Computed values

initially bare MgO(100), with O replaced by 2 F at 11.4 per nm², recoil ejection of MgF from the surface, MgF kicked as a unit along the outward surface normal, shared ligands included, bound by 4 Mg-F and 1 F-Mg bonds, Mg 0.45 Å below the topmost atom, 1.41 nm² supercell, T = 0 K, one 13.8 eV recoil trajectory by r2SCAN molecular dynamics → MgF restoring force (t = 6.96 fs) 2.70 eV/Å, MgF restoring force (t = 14.26 fs) 3.52 eV/Å, MgF restoring force (t = 20.67 fs) 3.76 eV/Å, MgF restoring force (t = 28.68 fs) 3.56 eV/Å, MgF restoring force (t = 38.25 fs) 2.98 eV/Å, MgF restoring force (t = 49.17 fs) 2.52 eV/Å